Calculated properties

monoclinic Sc3AlInN5 [#8] / HSE06 (remark: doubtful: it includes the strain energy of another functional's geometry) / mixing enthalpy with respect to C2/m Sc3In2N5 and C2/m Sc3Al2N5: 21.45 meV per atom